Calculated properties

Task: estimate the GW (G0W0 from PBE) result for LaScAl2O6 (Imm2).
Answer: computed minimum direct energy gap 6.034 eV

Q: What does GLLB-SC give for Hf3TiO8 (P2/m) (at p = 3 GPa)?
A: The computed minimum direct energy gap is 4.586 eV.

Task: estimate the GW (G0W0 from PBE) result for rock-salt barium monoxide.
Answer: computed minimum direct energy gap 3.393 eV
As measured, it has a smallest direct gap of 3.98 eV (NaCl type, single crystal, 2 K, direct gap at X point).

Task: estimate the HSE06@PBE result for GeBi4Te7 (P-3m1) (at p = 1 GPa).
Answer: computed minimum direct energy gap 0.587 eV
In experiments on GeBi4Te7 (P-3m1) at ambient pressure, the band gap is 0.21 eV (electrical resistivity).